We ran scalar-relativistic LDA on the molybdenum–tungsten neutral-atom pair in isolation (lowest-lying state found, classical elastic scattering, repulsive part of the interaction, vs. relative kinetic energy) (remark: not checked against measurements) and found that its transport cross-section σ_tr at E = 100 eV is 4.56 Å², its transport cross-section σ_tr at E = 300 eV is 3.16 Å², its transport cross-section σ_tr at E = 1000 eV is 1.90 Å² and its transport cross-section σ_tr at E = 3000 eV is 1.07 Å². We ran scalar-relativistic LDA on the zirconium–barium neutral-atom pair in isolation (lowest-lying state found, classical elastic scattering, repulsive part of the interaction, vs. relative kinetic energy) (remark: not checked against measurements) and found that its transport cross-section σ_tr at E = 100 eV is 5.68 Å², its transport cross-section σ_tr at E = 300 eV is 3.57 Å², its transport cross-section σ_tr at E = 1000 eV is 1.92 Å² and its transport cross-section σ_tr at E = 3000 eV is 1.03 Å². We ran scalar-relativistic MP2 on an isolated neutral Cs–Cs atom pair (lowest-lying state found, classical elastic scattering, repulsive part of the interaction, vs. relative kinetic energy) (remark: not checked against measurements) and found that its transport cross-section σ_tr at E = 100 eV is 7.30 Å² and its transport cross-section σ_tr at E = 300 eV is 4.28 Å². We ran scalar-relativistic CCSD(T) on the lithium–tellurium neutral-atom pair in isolation (lowest-lying state found, classical elastic scattering, repulsive part of the interaction, vs. relative kinetic energy) (remark: not checked against measurements) and found that its transport cross-section σ_tr at E = 100 eV is 2.27 Å², its transport cross-section σ_tr at E = 300 eV is 1.20 Å², its transport cross-section σ_tr at E = 1000 eV is 0.502 Å² and its transport cross-section σ_tr at E = 3000 eV is 0.200 Å². When an isolated pair of neutral O and Lu atoms (lowest electronic state found, classical scattering by the repulsive part of the potential, by centre-of-mass energy) is calculated with scalar-relativistic CCSD(T) (remark: not checked against measurements), the transport cross-section σ_tr at E = 100 eV is 2.67 Å², the transport cross-section σ_tr at E = 300 eV is 1.69 Å², the transport cross-section σ_tr at E = 1000 eV is 0.892 Å² and the transport cross-section σ_tr at E = 3000 eV is 0.434 Å². When the nitrogen–rhenium neutral-atom pair in isolation (lowest-lying state found, classical elastic scattering, repulsive part of the interaction, vs. relative kinetic energy) is calculated with scalar-relativistic r²SCAN (remark: not checked against measurements), the transport cross-section σ_tr at E = 100 eV is 2.63 Å², the transport cross-section σ_tr at E = 300 eV is 1.66 Å², the transport cross-section σ_tr at E = 1000 eV is 0.862 Å² and the transport cross-section σ_tr at E = 3000 eV is 0.413 Å². We ran scalar-relativistic Hartree-Fock on an isolated pair of neutral Se and Ba atoms (lowest electronic state found, classical scattering by the repulsive part of the potential, by centre-of-mass energy) (remark: not checked against measurements) and found that its transport cross-section σ_tr at E = 100 eV is 5.61 Å², its transport cross-section σ_tr at E = 300 eV is 3.39 Å², its transport cross-section σ_tr at E = 1000 eV is 1.82 Å² and its transport cross-section σ_tr at E = 3000 eV is 0.946 Å². We ran scalar-relativistic LDA on an isolated pair of neutral He and Ru atoms (lowest electronic state found, classical scattering by the repulsive part of the potential, by centre-of-mass energy) (remark: not checked against measurements) and found that its transport cross-section σ_tr at E = 100 eV is 1.51 Å², its transport cross-section σ_tr at E = 300 eV is 0.793 Å², its transport cross-section σ_tr at E = 1000 eV is 0.330 Å² and its transport cross-section σ_tr at E = 3000 eV is 0.117 Å². When the cobalt–rhenium neutral-atom pair in isolation (lowest-lying state found, classical elastic scattering, repulsive part of the interaction, vs. relative kinetic energy) is calculated with scalar-relativistic LDA (remark: not checked against measurements), the transport cross-section σ_tr at E = 100 eV is 3.88 Å², the transport cross-section σ_tr at E = 300 eV is 2.61 Å², the transport cross-section σ_tr at E = 1000 eV is 1.55 Å² and the transport cross-section σ_tr at E = 3000 eV is 0.873 Å². We ran scalar-relativistic PBE0 on the phosphorus–cadmium neutral-atom pair in isolation (lowest-lying state found, classical elastic scattering, repulsive part of the interaction, vs. relative kinetic energy) (remark: not checked against measurements) and found that its transport cross-section σ_tr at E = 100 eV is 3.82 Å², its transport cross-section σ_tr at E = 300 eV is 2.35 Å², its transport cross-section σ_tr at E = 1000 eV is 1.23 Å² and its transport cross-section σ_tr at E = 3000 eV is 0.591 Å². When an isolated pair of neutral Mo and Te atoms (lowest electronic state found, classical scattering by the repulsive part of the potential, by centre-of-mass energy) is calculated with scalar-relativistic CCSD(T) (remark: not checked against measurements), the transport cross-section σ_tr at E = 100 eV is 5.57 Å², the transport cross-section σ_tr at E = 300 eV is 3.50 Å², the transport cross-section σ_tr at E = 1000 eV is 1.91 Å² and the transport cross-section σ_tr at E = 3000 eV is 1.04 Å². When the ruthenium–tungsten neutral-atom pair in isolation (lowest-lying state found, classical elastic scattering, repulsive part of the interaction, vs. relative kinetic energy) is calculated with scalar-relativistic CCSD(T) (remark: not checked against measurements; less sure, as one determinant describes the pair poorly), the transport cross-section σ_tr at E = 100 eV is 4.66 Å².